Calculated properties

We ran PET-OMAD-S (machine-learned potential) on Cd3Ga2InP3Se3 (No. 8) and found that its S-wave velocity of the polycrystalline material is 2.261 km s⁻¹ and its elastic Debye temperature θ_D is 258.9 K. We ran DFT (r2SCAN) on WCo2 (Fd-3m) and found that its mean atomic volume is 12.3 A^3/atom. We ran hybrid DFT (HSE06) on manganese aluminium boride MAB phase ((001) in-plane biaxial strain of +3%) (remark: doubtful: it relaxed to a cell whose proportions differ from the given one's by over 8%) and found that its net magnetization is 1.26 μB/atom. When 2H-MoTe2 (P63/mmc) is calculated with rev-vdW-DF2, the lowest zone-center optical phonon frequency (negative if imaginary) is 24.72 cm^-1. When CoCu8 (No. 139) is calculated with hybrid DFT (HSE06), the net magnetization is 0.22 μB/atom. We ran DFT-PBEsol on NiSe4W (No. 13) and found that its lowest zone-center optical phonon frequency (negative if imaginary) is 44.77 cm^-1. When CaLa2RuY (No. 123) is calculated with DFT-PBEsol, the formation enthalpy is -0.10 eV/atom. We ran hybrid DFT (HSE06) on Cd4PdY (No. 216) and found that its mean atomic volume is 21.5 A^3/atom. We ran r2SCAN-L on Pt8Zr (No. 139) and found that its mean atomic volume is 16.1 A^3/atom. We ran BEEF-vdW on ordered GaP0.5Sb0.5 (No. 122) and found that its mean atomic volume is 25.3 A^3/atom. We ran hybrid DFT (HSE06) on cadmium aluminum sulfide (No. 87) and found that its formation enthalpy is -1.04 eV/atom. When Hf5Ni3 (No. 123) is calculated with hybrid DFT (HSE06) (remark: without LO-TO splitting), the highest phonon wavenumber at q = 0 (without LO–TO splitting) is 162 cm^-1.